Relaxed structures from a DFT study of these cases:
- a 2-atom Re cluster on bare β-Mo2N(001)
- a single Re adatom on bare β-Mo2N(001)
- a 3-atom Re cluster on bare β-Mo2N(001)
- a 4-atom Re cluster on bare β-Mo2N(001)
- a 5-atom Re cluster on bare β-Mo2N(001)
- a 6-atom Re cluster on bare β-Mo2N(001)

They can include metastable forms and reference structures, such as a clean host or a free molecule. Learned potentials proposed many of the starting structures, and made any amorphous part.

A slab (Mo64N32Re6), relaxed in PBEsol with the first 48 atoms held:
102
Lattice="12.0144 0 0 0 12.0144 0 0 0 24.9" pbc="T T F"
Mo 3.004 0 2
Mo 9.011 0 2
Mo 0 3.004 2
Mo 6.007 3.004 2
Mo 3.004 6.007 2
Mo 9.011 6.007 2
Mo 0 9.011 2
Mo 6.007 9.011 2
N 4.505 1.502 2.11
N 10.513 1.502 2.11
N 1.502 4.505 2.11
N 7.509 4.505 2.11
N 4.505 7.509 2.11
N 10.513 7.509 2.11
N 1.502 10.513 2.11
N 7.509 10.513 2.11
Mo 0 0 2.221
Mo 6.007 0 2.221
Mo 3.004 3.004 2.221
Mo 9.011 3.004 2.221
Mo 0 6.007 2.221
Mo 6.007 6.007 2.221
Mo 3.004 9.011 2.221
Mo 9.011 9.011 2.221
Mo 1.502 1.502 3.975
Mo 7.509 1.502 3.975
Mo 4.505 4.505 3.975
Mo 10.513 4.505 3.975
Mo 1.502 7.509 3.975
Mo 7.509 7.509 3.975
Mo 4.505 10.513 3.975
Mo 10.513 10.513 3.975
N 3.004 0 4.085
N 9.011 0 4.085
N 0 3.004 4.085
N 6.007 3.004 4.085
N 3.004 6.007 4.085
N 9.011 6.007 4.085
N 0 9.011 4.085
N 6.007 9.011 4.085
Mo 4.505 1.502 4.196
Mo 10.513 1.502 4.196
Mo 1.502 4.505 4.196
Mo 7.509 4.505 4.196
Mo 4.505 7.509 4.196
Mo 10.513 7.509 4.196
Mo 1.502 10.513 4.196
Mo 7.509 10.513 4.196
Mo 6.018 12.004 5.832
N 10.514 4.51 6.038
N 1.498 7.508 6.038
N 1.494 1.517 6.059
N 7.508 1.51 6.057
Mo 9.027 3.016 6.128
Mo 2.945 3.062 6.137
N 4.49 4.513 6.059
Mo 12.006 6.016 6.127
N 7.505 7.502 6.067
Mo 2.991 8.995 6.128
Mo 9.065 8.956 6.078
N 4.497 10.514 6.057
N 10.519 10.517 6.068
Mo 12.009 0.005 6.178
Mo 9.109 0.093 6.202
Mo 6.106 3.12 6.209
Mo 6.002 6.012 6.177
Mo 9.046 6.044 6.246
Mo 5.914 8.913 6.202
Mo 11.978 8.977 6.246
Mo 2.886 11.916 6.208
Mo 0.027 3.034 6.254
Mo 2.973 5.981 6.254
Mo 4.47 1.536 7.845
N 6.001 0.004 7.851
Mo 10.519 7.502 7.945
Mo 10.54 4.535 8.009
Mo 1.45 4.557 7.964
Mo 1.472 7.482 8.009
Mo 1.53 1.374 8.083
Mo 10.47 1.441 8.08
Mo 7.676 1.571 8.121
Mo 4.633 4.477 8.083
Mo 7.457 4.455 8.076
Mo 4.566 7.552 8.08
Mo 7.411 7.601 8.089
Mo 4.436 10.348 8.121
Mo 7.541 10.483 8.111
Mo 1.553 10.564 8.076
Mo 10.421 10.611 8.089
N 9.097 8.925 8.189
N 9.108 3.097 8.267
N 2.856 3.151 8.328
N 6.032 6.017 8.318
N 11.991 6.031 8.333
N 2.909 8.914 8.266
N 12.005 11.99 8.319
Re 3.351 0.107 9.706
Re 5.9 2.657 9.705
Re 6.062 9.379 9.653
Re 8.636 11.957 9.659
Re 5.911 0.1 9.789
Re 3.561 2.447 10.073

A slab (Mo64N32Re6), relaxed in PBEsol with the first 48 atoms held:
102
Lattice="12.0144 0 0 0 12.0144 0 0 0 24.9" pbc="T T F"
Mo 3.004 0 2
Mo 9.011 0 2
Mo 0 3.004 2
Mo 6.007 3.004 2
Mo 3.004 6.007 2
Mo 9.011 6.007 2
Mo 0 9.011 2
Mo 6.007 9.011 2
N 4.505 1.502 2.11
N 10.513 1.502 2.11
N 1.502 4.505 2.11
N 7.509 4.505 2.11
N 4.505 7.509 2.11
N 10.513 7.509 2.11
N 1.502 10.513 2.11
N 7.509 10.513 2.11
Mo 0 0 2.221
Mo 6.007 0 2.221
Mo 3.004 3.004 2.221
Mo 9.011 3.004 2.221
Mo 0 6.007 2.221
Mo 6.007 6.007 2.221
Mo 3.004 9.011 2.221
Mo 9.011 9.011 2.221
Mo 1.502 1.502 3.975
Mo 7.509 1.502 3.975
Mo 4.505 4.505 3.975
Mo 10.513 4.505 3.975
Mo 1.502 7.509 3.975
Mo 7.509 7.509 3.975
Mo 4.505 10.513 3.975
Mo 10.513 10.513 3.975
N 3.004 0 4.085
N 9.011 0 4.085
N 0 3.004 4.085
N 6.007 3.004 4.085
N 3.004 6.007 4.085
N 9.011 6.007 4.085
N 0 9.011 4.085
N 6.007 9.011 4.085
Mo 4.505 1.502 4.196
Mo 10.513 1.502 4.196
Mo 1.502 4.505 4.196
Mo 7.509 4.505 4.196
Mo 4.505 7.509 4.196
Mo 10.513 7.509 4.196
Mo 1.502 10.513 4.196
Mo 7.509 10.513 4.196
Mo 9.06 2.985 5.887
N 7.488 1.488 5.999
N 4.499 4.528 6.049
N 1.494 7.511 6.049
N 1.513 1.488 6.05
N 10.515 4.508 6.061
Mo 5.977 6.054 6.139
N 7.511 7.522 6.077
Mo 2.98 9.029 6.119
N 4.509 10.521 6.063
N 10.523 10.5 6.076
Mo 0.029 11.96 6.135
Mo 5.881 2.919 6.189
Mo 0.057 3.041 6.239
Mo 3.005 3.022 6.158
Mo 12.013 6.006 6.164
Mo 9.106 6.102 6.244
Mo 9.019 9.018 6.181
Mo 8.992 11.966 6.203
Mo 2.992 6.012 6.265
Mo 0.022 9.034 6.268
Mo 5.965 8.984 6.27
Mo 2.958 11.966 6.267
Mo 5.986 11.988 6.268
Mo 7.452 4.541 7.848
N 9.069 3.025 7.941
Mo 1.47 1.526 8.014
Mo 4.563 1.528 8.045
Mo 7.594 1.51 8.007
Mo 10.488 1.474 7.984
Mo 1.512 4.489 7.965
Mo 1.497 7.503 8.015
Mo 4.454 7.533 7.962
Mo 4.439 10.415 8.046
Mo 1.484 10.507 7.961
Mo 4.516 4.375 8.074
Mo 10.625 4.587 8.092
Mo 7.626 7.543 8.107
Mo 10.457 7.468 8.086
Mo 7.59 10.636 8.067
Mo 10.423 10.636 8.093
N 2.946 2.983 8.316
N 0.091 6.033 8.334
N 5.865 6.133 8.331
N 2.926 8.998 8.327
N 9.053 9.053 8.327
N 0.061 12.003 8.293
N 5.809 11.839 8.52
Re 6.222 3.018 9.715
Re 8.905 5.688 9.655
Re 8.972 0.525 9.862
Re 8.659 3.093 9.902
Re 6.568 5.432 10.062
Re 6.562 0.616 10.152

A slab (Mo64N32Re6), relaxed in PBEsol with the first 48 atoms held:
102
Lattice="12.0144 0 0 0 12.0144 0 0 0 24.9" pbc="T T F"
Mo 3.004 0 2
Mo 9.011 0 2
Mo 0 3.004 2
Mo 6.007 3.004 2
Mo 3.004 6.007 2
Mo 9.011 6.007 2
Mo 0 9.011 2
Mo 6.007 9.011 2
N 4.505 1.502 2.11
N 10.513 1.502 2.11
N 1.502 4.505 2.11
N 7.509 4.505 2.11
N 4.505 7.509 2.11
N 10.513 7.509 2.11
N 1.502 10.513 2.11
N 7.509 10.513 2.11
Mo 0 0 2.221
Mo 6.007 0 2.221
Mo 3.004 3.004 2.221
Mo 9.011 3.004 2.221
Mo 0 6.007 2.221
Mo 6.007 6.007 2.221
Mo 3.004 9.011 2.221
Mo 9.011 9.011 2.221
Mo 1.502 1.502 3.975
Mo 7.509 1.502 3.975
Mo 4.505 4.505 3.975
Mo 10.513 4.505 3.975
Mo 1.502 7.509 3.975
Mo 7.509 7.509 3.975
Mo 4.505 10.513 3.975
Mo 10.513 10.513 3.975
N 3.004 0 4.085
N 9.011 0 4.085
N 0 3.004 4.085
N 6.007 3.004 4.085
N 3.004 6.007 4.085
N 9.011 6.007 4.085
N 0 9.011 4.085
N 6.007 9.011 4.085
Mo 4.505 1.502 4.196
Mo 10.513 1.502 4.196
Mo 1.502 4.505 4.196
Mo 7.509 4.505 4.196
Mo 4.505 7.509 4.196
Mo 10.513 7.509 4.196
Mo 1.502 10.513 4.196
Mo 7.509 10.513 4.196
Mo 0.022 11.99 5.88
Mo 8.97 3.038 5.961
N 4.508 4.514 6.044
N 1.51 7.506 6.037
N 7.498 7.513 6.041
N 1.493 1.512 6.09
N 7.496 1.489 6.064
Mo 3.019 3.023 6.129
N 10.498 4.518 6.054
Mo 5.999 6.022 6.118
Mo 12.006 6.009 6.144
Mo 3.059 8.979 6.099
N 4.509 10.504 6.066
N 10.501 10.494 6.06
Mo 3.042 0.034 6.212
Mo 0.089 3.109 6.232
Mo 11.939 8.933 6.221
Mo 9 9.012 6.165
Mo 8.903 11.91 6.206
Mo 6 11.992 6.167
Mo 6.014 3.002 6.26
Mo 9.01 6.021 6.256
Mo 3.05 6.059 6.254
Mo 5.982 8.98 6.267
Mo 10.442 1.45 7.912
N 11.955 11.908 7.888
Mo 4.515 1.464 8.039
N 8.931 3.09 7.971
Mo 4.578 4.516 8.012
Mo 7.485 4.524 7.965
Mo 1.483 7.536 8.004
Mo 4.508 7.505 7.957
Mo 7.5 7.478 8.009
Mo 10.513 7.525 7.963
Mo 7.522 1.391 8.104
Mo 1.74 1.634 8.14
Mo 1.434 4.485 8.086
Mo 10.62 4.544 8.077
Mo 1.548 10.543 8.06
Mo 10.393 10.491 8.102
Mo 4.385 10.577 8.077
Mo 7.58 10.582 8.083
N 3.035 8.928 8.245
N 3.117 3.121 8.279
N 5.996 6.04 8.321
N 0.009 6.09 8.309
N 8.964 8.92 8.321
N 5.986 11.979 8.308
Re 11.871 2.788 9.662
Re 2.542 11.933 9.706
Re 9.381 0.255 9.835
Re 0.002 0.267 9.865
Re 9.373 2.756 9.917
Re 10.732 1.52 11.522

A slab (Mo64N32Re6), relaxed in PBEsol with the first 48 atoms held:
102
Lattice="12.0144 0 0 0 12.0144 0 0 0 24.9" pbc="T T F"
Mo 3.004 0 2
Mo 9.011 0 2
Mo 0 3.004 2
Mo 6.007 3.004 2
Mo 3.004 6.007 2
Mo 9.011 6.007 2
Mo 0 9.011 2
Mo 6.007 9.011 2
N 4.505 1.502 2.11
N 10.513 1.502 2.11
N 1.502 4.505 2.11
N 7.509 4.505 2.11
N 4.505 7.509 2.11
N 10.513 7.509 2.11
N 1.502 10.513 2.11
N 7.509 10.513 2.11
Mo 0 0 2.221
Mo 6.007 0 2.221
Mo 3.004 3.004 2.221
Mo 9.011 3.004 2.221
Mo 0 6.007 2.221
Mo 6.007 6.007 2.221
Mo 3.004 9.011 2.221
Mo 9.011 9.011 2.221
Mo 1.502 1.502 3.975
Mo 7.509 1.502 3.975
Mo 4.505 4.505 3.975
Mo 10.513 4.505 3.975
Mo 1.502 7.509 3.975
Mo 7.509 7.509 3.975
Mo 4.505 10.513 3.975
Mo 10.513 10.513 3.975
N 3.004 0 4.085
N 9.011 0 4.085
N 0 3.004 4.085
N 6.007 3.004 4.085
N 3.004 6.007 4.085
N 9.011 6.007 4.085
N 0 9.011 4.085
N 6.007 9.011 4.085
Mo 4.505 1.502 4.196
Mo 10.513 1.502 4.196
Mo 1.502 4.505 4.196
Mo 7.509 4.505 4.196
Mo 4.505 7.509 4.196
Mo 10.513 7.509 4.196
Mo 1.502 10.513 4.196
Mo 7.509 10.513 4.196
Mo 8.975 3.042 5.859
N 1.509 7.495 6.03
N 7.506 7.512 6.038
N 4.51 10.484 6.027
N 1.524 1.494 6.1
N 7.518 1.482 6.074
Mo 3.013 3.023 6.144
N 4.502 4.513 6.062
N 10.515 4.52 6.052
Mo 5.948 6.037 6.101
Mo 3.022 8.97 6.081
Mo 9.027 9.005 6.139
N 10.558 10.507 6.072
Mo 5.993 12 6.116
Mo 5.96 2.967 6.199
Mo 0.108 3.101 6.222
Mo 0 6.006 6.157
Mo 9.078 6.088 6.214
Mo 5.97 8.953 6.244
Mo 8.947 11.898 6.239
Mo 0.099 11.951 6.221
Mo 3.022 11.976 6.235
Mo 3.023 6.023 6.26
Mo 11.993 8.972 6.251
Mo 10.55 1.567 7.82
N 9.027 3.123 7.859
Mo 4.483 7.51 7.947
Mo 4.541 1.567 8.029
Mo 1.515 7.51 7.996
Mo 7.51 7.465 8.005
Mo 10.49 7.48 7.964
Mo 4.504 10.458 7.991
Mo 1.574 10.551 8.02
Mo 7.28 1.374 8.121
Mo 1.608 1.533 8.149
Mo 1.442 4.437 8.073
Mo 4.65 4.45 8.076
Mo 7.455 4.467 8.057
Mo 10.618 4.526 8.084
Mo 10.397 10.436 8.087
Mo 7.539 10.508 8.074
N 3.035 3.058 8.259
N 0.031 6.091 8.314
N 5.963 6.093 8.253
N 8.975 8.91 8.298
N 2.996 8.983 8.282
N 5.892 11.905 8.268
N 1.568 11.892 9.368
Re 9.144 0.185 9.558
Re 11.723 0.276 9.692
Re 11.629 2.751 9.75
Re 6.473 3.068 9.709
Re 9.022 2.7 9.845
Re 10.326 1.399 11.423

A slab (Mo64N32Re6, net moment 0.1 μB), relaxed in r2SCAN+rVV10 with the first 48 atoms held:
102
Lattice="12.0144 0 0 0 12.0144 0 0 0 24.9" pbc="T T F"
Mo 3.004 0 2
Mo 9.011 0 2
Mo 0 3.004 2
Mo 6.007 3.004 2
Mo 3.004 6.007 2
Mo 9.011 6.007 2
Mo 0 9.011 2
Mo 6.007 9.011 2
N 4.505 1.502 2.11
N 10.513 1.502 2.11
N 1.502 4.505 2.11
N 7.509 4.505 2.11
N 4.505 7.509 2.11
N 10.513 7.509 2.11
N 1.502 10.513 2.11
N 7.509 10.513 2.11
Mo 0 0 2.221
Mo 6.007 0 2.221
Mo 3.004 3.004 2.221
Mo 9.011 3.004 2.221
Mo 0 6.007 2.221
Mo 6.007 6.007 2.221
Mo 3.004 9.011 2.221
Mo 9.011 9.011 2.221
Mo 1.502 1.502 3.975
Mo 7.509 1.502 3.975
Mo 4.505 4.505 3.975
Mo 10.513 4.505 3.975
Mo 1.502 7.509 3.975
Mo 7.509 7.509 3.975
Mo 4.505 10.513 3.975
Mo 10.513 10.513 3.975
N 3.004 0 4.085
N 9.011 0 4.085
N 0 3.004 4.085
N 6.007 3.004 4.085
N 3.004 6.007 4.085
N 9.011 6.007 4.085
N 0 9.011 4.085
N 6.007 9.011 4.085
Mo 4.505 1.502 4.196
Mo 10.513 1.502 4.196
Mo 1.502 4.505 4.196
Mo 7.509 4.505 4.196
Mo 4.505 7.509 4.196
Mo 10.513 7.509 4.196
Mo 1.502 10.513 4.196
Mo 7.509 10.513 4.196
Mo 9.055 2.988 5.873
N 7.494 1.5 6.008
N 1.518 1.488 6.061
N 4.508 4.523 6.058
N 10.511 4.512 6.076
Mo 5.982 6.052 6.146
N 1.491 7.499 6.057
N 7.515 7.528 6.094
Mo 2.983 9.021 6.106
N 4.509 10.521 6.065
N 10.525 10.501 6.09
Mo 0.029 11.957 6.14
Mo 5.858 2.876 6.244
Mo 3.008 3.012 6.161
Mo 0.009 5.995 6.186
Mo 9.011 9.028 6.19
Mo 6.021 11.998 6.164
Mo 8.969 11.951 6.227
Mo 0.07 3.05 6.263
Mo 3.001 6.007 6.296
Mo 9.137 6.13 6.29
Mo 0.019 9.03 6.306
Mo 5.952 8.995 6.317
Mo 2.97 11.966 6.308
N 9.118 3.051 7.94
Mo 7.454 4.557 7.863
Mo 1.441 1.534 8.041
Mo 7.62 1.487 8.039
Mo 10.508 1.488 7.973
Mo 1.52 4.476 7.998
Mo 1.507 7.519 8.035
Mo 4.464 7.528 7.97
Mo 1.464 10.5 7.975
Mo 4.604 1.431 8.119
Mo 4.501 4.335 8.094
Mo 10.658 4.582 8.118
Mo 10.472 7.477 8.119
Mo 7.649 7.553 8.134
Mo 4.455 10.448 8.1
Mo 10.372 10.618 8.121
Mo 7.471 10.754 8.159
N 2.978 2.909 8.34
N 2.951 9.021 8.34
N 0.044 11.98 8.326
N 0.124 6.052 8.381
N 5.846 6.115 8.372
N 8.989 9.086 8.364
N 5.415 11.467 9.383
Re 6.239 3.029 9.693
Re 8.904 5.705 9.675
Re 9.048 0.524 9.881
Re 8.684 3.093 9.905
Re 6.588 5.425 10.102
Re 6.617 0.62 10.21

A slab (Mo64N32Re6), relaxed in RPBE with the first 48 atoms held:
102
Lattice="12.0144 0 0 0 12.0144 0 0 0 24.9" pbc="T T F"
Mo 3.004 0 2
Mo 9.011 0 2
Mo 0 3.004 2
Mo 6.007 3.004 2
Mo 3.004 6.007 2
Mo 9.011 6.007 2
Mo 0 9.011 2
Mo 6.007 9.011 2
N 4.505 1.502 2.11
N 10.513 1.502 2.11
N 1.502 4.505 2.11
N 7.509 4.505 2.11
N 4.505 7.509 2.11
N 10.513 7.509 2.11
N 1.502 10.513 2.11
N 7.509 10.513 2.11
Mo 0 0 2.221
Mo 6.007 0 2.221
Mo 3.004 3.004 2.221
Mo 9.011 3.004 2.221
Mo 0 6.007 2.221
Mo 6.007 6.007 2.221
Mo 3.004 9.011 2.221
Mo 9.011 9.011 2.221
Mo 1.502 1.502 3.975
Mo 7.509 1.502 3.975
Mo 4.505 4.505 3.975
Mo 10.513 4.505 3.975
Mo 1.502 7.509 3.975
Mo 7.509 7.509 3.975
Mo 4.505 10.513 3.975
Mo 10.513 10.513 3.975
N 3.004 0 4.085
N 9.011 0 4.085
N 0 3.004 4.085
N 6.007 3.004 4.085
N 3.004 6.007 4.085
N 9.011 6.007 4.085
N 0 9.011 4.085
N 6.007 9.011 4.085
Mo 4.505 1.502 4.196
Mo 10.513 1.502 4.196
Mo 1.502 4.505 4.196
Mo 7.509 4.505 4.196
Mo 4.505 7.509 4.196
Mo 10.513 7.509 4.196
Mo 1.502 10.513 4.196
Mo 7.509 10.513 4.196
Mo 9.05 2.989 5.97
N 1.519 1.49 6.112
N 7.495 1.494 6.063
N 4.513 4.525 6.112
N 10.518 4.508 6.113
N 1.492 7.5 6.11
N 4.511 10.518 6.111
N 10.517 10.496 6.141
Mo 3.02 3.016 6.236
N 7.506 7.517 6.151
Mo 2.979 9.027 6.174
Mo 0.022 11.963 6.226
Mo 6.011 12.001 6.242
Mo 5.897 2.914 6.274
Mo 0.068 3.05 6.316
Mo 0 5.994 6.261
Mo 6.003 6.025 6.25
Mo 9.102 6.1 6.312
Mo 9.004 9.019 6.274
Mo 8.983 11.966 6.274
Mo 2.999 6.005 6.356
Mo 0.011 9.025 6.354
Mo 5.961 8.994 6.371
Mo 2.985 11.976 6.353
Mo 7.488 4.576 8.036
Mo 1.458 1.525 8.111
Mo 7.594 1.47 8.135
Mo 10.505 1.48 8.07
N 9.094 3.052 8.07
Mo 1.511 4.484 8.087
Mo 1.495 7.519 8.11
Mo 4.45 7.533 8.067
Mo 1.465 10.502 8.063
Mo 4.625 1.456 8.181
Mo 4.519 4.355 8.18
Mo 10.588 4.617 8.194
Mo 7.629 7.508 8.209
Mo 10.448 7.466 8.199
Mo 4.455 10.447 8.185
Mo 10.406 10.607 8.197
Mo 7.491 10.702 8.212
N 2.971 2.931 8.443
N 0.047 11.99 8.45
N 0.101 6.048 8.488
N 2.939 9.015 8.454
N 8.995 9.068 8.474
N 5.838 6.156 8.58
N 5.418 11.371 9.548
Re 6.212 3.003 9.889
Re 9.053 0.472 10.01
Re 8.92 5.651 9.959
Re 8.668 3.05 10.068
Re 6.607 0.57 10.349
Re 6.547 5.418 10.295

A slab (Mo64N32Re6, net moment 1.8 μB), relaxed in r2SCAN+rVV10 with the first 48 atoms held:
102
Lattice="12.0144 0 0 0 12.0144 0 0 0 24.9" pbc="T T F"
Mo 3.004 0 2
Mo 9.011 0 2
Mo 0 3.004 2
Mo 6.007 3.004 2
Mo 3.004 6.007 2
Mo 9.011 6.007 2
Mo 0 9.011 2
Mo 6.007 9.011 2
N 4.505 1.502 2.11
N 10.513 1.502 2.11
N 1.502 4.505 2.11
N 7.509 4.505 2.11
N 4.505 7.509 2.11
N 10.513 7.509 2.11
N 1.502 10.513 2.11
N 7.509 10.513 2.11
Mo 0 0 2.221
Mo 6.007 0 2.221
Mo 3.004 3.004 2.221
Mo 9.011 3.004 2.221
Mo 0 6.007 2.221
Mo 6.007 6.007 2.221
Mo 3.004 9.011 2.221
Mo 9.011 9.011 2.221
Mo 1.502 1.502 3.975
Mo 7.509 1.502 3.975
Mo 4.505 4.505 3.975
Mo 10.513 4.505 3.975
Mo 1.502 7.509 3.975
Mo 7.509 7.509 3.975
Mo 4.505 10.513 3.975
Mo 10.513 10.513 3.975
N 3.004 0 4.085
N 9.011 0 4.085
N 0 3.004 4.085
N 6.007 3.004 4.085
N 3.004 6.007 4.085
N 9.011 6.007 4.085
N 0 9.011 4.085
N 6.007 9.011 4.085
Mo 4.505 1.502 4.196
Mo 10.513 1.502 4.196
Mo 1.502 4.505 4.196
Mo 7.509 4.505 4.196
Mo 4.505 7.509 4.196
Mo 10.513 7.509 4.196
Mo 1.502 10.513 4.196
Mo 7.509 10.513 4.196
Mo 8.964 3.047 5.904
Mo 0.022 11.989 5.872
N 1.512 7.506 6.049
N 1.483 1.506 6.107
N 7.502 1.494 6.082
Mo 3.015 3.015 6.138
N 4.505 4.508 6.056
N 10.494 4.513 6.07
Mo 6.002 6.017 6.121
N 7.501 7.515 6.053
Mo 3.065 8.975 6.093
N 4.514 10.502 6.08
N 10.508 10.499 6.078
Mo 3.045 0.03 6.236
Mo 12.005 6.011 6.155
Mo 9.011 9.011 6.18
Mo 8.893 11.903 6.234
Mo 5.998 11.996 6.182
Mo 6.019 3.006 6.287
Mo 0.104 3.13 6.272
Mo 9.009 6.024 6.288
Mo 3.067 6.069 6.283
Mo 11.936 8.924 6.251
Mo 5.981 8.968 6.306
Mo 10.421 1.449 7.942
N 8.95 3.054 7.926
N 11.975 11.918 7.902
Mo 4.591 4.508 8.037
Mo 7.508 4.503 8.005
Mo 1.476 7.536 8.03
Mo 4.512 7.498 7.98
Mo 7.506 7.47 8.035
Mo 10.524 7.541 7.988
Mo 7.514 1.379 8.141
Mo 4.499 1.452 8.074
Mo 1.44 4.475 8.123
Mo 10.626 4.561 8.106
Mo 10.391 10.505 8.139
Mo 1.571 10.571 8.132
Mo 4.384 10.586 8.102
Mo 7.573 10.573 8.103
Mo 1.745 1.612 8.169
N 3.12 3.125 8.319
N 0.013 6.096 8.349
N 3.038 8.923 8.257
N 6.01 6.03 8.359
N 8.967 8.918 8.368
N 5.981 11.968 8.357
Re 11.867 2.809 9.678
Re 2.519 11.938 9.798
Re 9.376 0.282 9.886
Re 11.996 0.291 9.899
Re 9.361 2.787 9.919
Re 10.722 1.576 11.553

A slab (Mo64N32Re6), relaxed in RPBE with the first 48 atoms held:
102
Lattice="12.0144 0 0 0 12.0144 0 0 0 24.9" pbc="T T F"
Mo 3.004 0 2
Mo 9.011 0 2
Mo 0 3.004 2
Mo 6.007 3.004 2
Mo 3.004 6.007 2
Mo 9.011 6.007 2
Mo 0 9.011 2
Mo 6.007 9.011 2
N 4.505 1.502 2.11
N 10.513 1.502 2.11
N 1.502 4.505 2.11
N 7.509 4.505 2.11
N 4.505 7.509 2.11
N 10.513 7.509 2.11
N 1.502 10.513 2.11
N 7.509 10.513 2.11
Mo 0 0 2.221
Mo 6.007 0 2.221
Mo 3.004 3.004 2.221
Mo 9.011 3.004 2.221
Mo 0 6.007 2.221
Mo 6.007 6.007 2.221
Mo 3.004 9.011 2.221
Mo 9.011 9.011 2.221
Mo 1.502 1.502 3.975
Mo 7.509 1.502 3.975
Mo 4.505 4.505 3.975
Mo 10.513 4.505 3.975
Mo 1.502 7.509 3.975
Mo 7.509 7.509 3.975
Mo 4.505 10.513 3.975
Mo 10.513 10.513 3.975
N 3.004 0 4.085
N 9.011 0 4.085
N 0 3.004 4.085
N 6.007 3.004 4.085
N 3.004 6.007 4.085
N 9.011 6.007 4.085
N 0 9.011 4.085
N 6.007 9.011 4.085
Mo 4.505 1.502 4.196
Mo 10.513 1.502 4.196
Mo 1.502 4.505 4.196
Mo 7.509 4.505 4.196
Mo 4.505 7.509 4.196
Mo 10.513 7.509 4.196
Mo 1.502 10.513 4.196
Mo 7.509 10.513 4.196
Mo 0.013 11.997 5.944
Mo 8.973 3.035 6.015
N 7.498 1.489 6.124
N 4.51 4.508 6.103
N 10.501 4.514 6.111
N 1.511 7.503 6.096
N 7.507 7.518 6.103
N 4.512 10.505 6.131
N 10.513 10.503 6.122
N 1.496 1.504 6.157
Mo 3.014 3.008 6.225
Mo 6.003 6.018 6.194
Mo 12.006 6.004 6.233
Mo 3.051 8.986 6.178
Mo 3.044 0.028 6.284
Mo 6.016 3.005 6.339
Mo 0.095 3.109 6.3
Mo 9.012 6.024 6.335
Mo 3.051 6.053 6.33
Mo 11.95 8.931 6.295
Mo 5.984 8.977 6.348
Mo 9.012 9.018 6.253
Mo 8.917 11.921 6.285
Mo 5.997 11.998 6.271
N 12.002 11.945 8.01
Mo 10.447 1.471 8.078
N 8.948 3.073 8.063
Mo 4.575 4.512 8.109
Mo 7.494 4.516 8.09
Mo 1.485 7.526 8.099
Mo 4.518 7.5 8.067
Mo 7.502 7.478 8.108
Mo 10.522 7.534 8.078
Mo 7.51 1.387 8.207
Mo 4.494 1.463 8.157
Mo 1.436 4.463 8.207
Mo 10.625 4.531 8.177
Mo 10.409 10.502 8.213
Mo 1.583 10.567 8.242
Mo 4.403 10.57 8.18
Mo 7.582 10.578 8.201
Mo 1.702 1.589 8.269
N 3.109 3.109 8.426
N 3.039 8.916 8.381
N 6.004 6.032 8.479
N 0.01 6.089 8.454
N 8.974 8.925 8.468
N 5.978 11.976 8.473
Re 11.852 2.806 9.88
Re 2.522 11.927 9.948
Re 9.346 0.241 10.006
Re 11.99 0.273 10.057
Re 9.33 2.767 10.085
Re 10.669 1.524 11.743
